DFT results

## cluster of 3 Ir atoms on Pt(111), unreacted with the surface
DFT (PBEsol) results
remark: the same calculation in r2SCAN+rVV10 missed its lab check
energy of the heaped or upright form less the flat-lying form: 1.12 eV

## [Mn(NO₃)(OH)(H₂O)₄] in aqueous solution, octahedral, sextet, ligand bound by 1 O; ligand, in any protonation state: nitrate
B3LYP-D4/C-PCM with 12 explicit outer waters results
average Mn–O(ligand) bond length: 2.362 angstrom
average Mn–OH bond length: 2.085 angstrom
average Mn–O_w bond distance: 2.244 angstrom
count of donated hydrogen bonds to outer-sphere water: 7
number of solute–outer water hydrogen bonds with the solute as acceptor: 8

## CF4 adsorbed on a free monolayer of h-BN, coverage 0.74 per nm², intact
ωB97M-V//r²SCAN+rVV10 results
remark: not checked against measurements
ΔE_ads (negative means binding): -0.21 eV

## non-crystalline In-Ga oxide of metal composition In:Ga = 3:1, O atom (neighbours In at 2.04 Å (which has 4 O), In at 2.12 Å (5 O), In at 2.22 Å (6 O); 2.57 Å from the defect) at an O vacancy (charge +1; the missing O was bonded to 3 In and 1 Ga; nearest metals Ga at 1.9 Å, In at 2.1 Å, In at 2.4 Å, In at 2.5 Å and In at 3.7 Å)
LAK on r²SCAN geometries results
remark: a learned potential made the glass; this form is never the stable one in HSE06
s-projected atomic spin population (PAW sphere): 0.006 electrons
spin-up minus spin-down p occupancy of the atom's PAW sphere: 0.068 electrons

## low-density amorphous structure of InGaZnO₄ at 5.24 grams per cubic centimetre, In atom (bonded to 6 O; 3.83 Å from the defect) at an O vacancy (charge 0; the missing O was bonded to 2 In, 1 Ga and 1 Zn; nearest metals Ga at 1.6 Å, Zn at 1.7 Å, In at 2.5 Å, In at 3.2 Å and Ga at 3.8 Å)
LAK on r²SCAN geometries results
remark: such values missed their lab check, which had only other elements; a learned potential made the glass
nuclear quadrupole interaction constant C_Q(¹¹⁵In): 241 MHz

## a-Si₃N₄ with 4.3 NH₂/nm² and 4.3 NH/nm², (1,3-cyclohexadiene)(p-cymene)ruthenium adsorbed on a full inhibitor layer of acetic acid (bound by AcOH + NH2* → C2H3O2* + NH3; 4.3 per nm²), surface cell area 1.16 nm²
transition-state theory on optB88-vdW//r²SCAN+rVV10 results
remark: not checked against measurements; one patch of a glass that a learned potential made; the slab has a lower form; with estimated vibrations
Arrhenius activation energy E_a,des for desorption of the intact molecule, T = 250 °C: 1.12 eV
lg(k_des/s⁻¹), molecular desorption, T = 150 °C: 5.6
lg(k_des/s⁻¹), molecular desorption, T = 250 °C: 8.2
lg(k_des/s⁻¹), molecular desorption, T = 350 °C: 9.9

## the reaction CH2NH* → CHNH* + H* on Ni/Si-terminated NiSi(111)
harmonic transition-state theory on optB88-vdW//rev-vdW-DF2 results
remark: the same calculation in rev-vdW-DF2 missed its lab check on barriers
decadic logarithm of the forward rate coefficient in s⁻¹ at 200 °C: 5.7
decadic logarithm of the forward rate coefficient in s⁻¹ at 300 °C: 7.0
decadic logarithm of the forward rate coefficient in s⁻¹ at 400 °C: 8.0
log10(k_rev/s⁻¹) at 300 °C, per site at unit coverages: 7.1
log10 of the reactive sticking probability at 300 °C: 0.0

## 5-layer stack of WS2 in AbA BcB AbA BcB CbC stacking, stacking notation starts at the bottom, capitals mark anions
optB86b-vdW results
remark: not checked against measurements
E_VBM − E_vac (top side): -5.351 eV
CBM energy referenced to the top-surface vacuum level: -4.241 eV

## H₃PO₄-induced splitting of GaCl₂(H₂O)-PH₂ (GaP model cluster) at its Ga–P bond under aqueous conditions, +3 explicit H₂O, c(etchant) = 1 mol/L, metal first coordinates the entering group, alternative to the most favorable path found
r²SCAN-D4/SMD//B3LYP-D4 results
remark: this method missed its lab check; the metal has fewer neighbors than in many solids, so may react far more easily than its film; the metal may hold too few waters; ωB97M-V's barriers on metals are below measured ones
largest free energy barrier at 25 °C measured from the reactants or any preceding minimum: 30.5 kJ mol⁻¹

## Ru (0001), bare, reaction TaCl5 → TaCl4* + Cl* at a full inhibitor layer of aniline (bound by aniline → C6H6N* + ½ H2; 1.9 per nm²), surface cell area 1.57 nm²
r²SCAN+rVV10 results
remark: the inhibitors move aside, over an unknown barrier
Bader charge on the reacting Ru atom in the transition state: 0.02 e
Bader charge on the reacting Ta atom in the transition state: 1.89 e
Bader charge on the reacting Cl atom in the transition state: -0.57 e

## molybdenum nitride (MoN) in Pnma, orthorhombic, interstitial titanium atom
PBEsol on r²SCAN geometries results
remark: not checked against measurements; the perfect host can distort, which makes this less sure
E_sol(Ti) vs. bulk Ti: 5.58 eV

## Ru(EtCp)2 adsorbed on hydroxylated rutile SnO2(110), with 4.7 terminal OH and 4.7 bridging OH per nm², molecular adsorption, coverage 0.78 nm⁻²
HSE06-D3//r²SCAN+rVV10 results
remark: not checked against measurements; the gap nearly closes, so it's sensitive to the cell and method; depends on the slab's thickness
ΔE_ads (negative means binding): -0.88 eV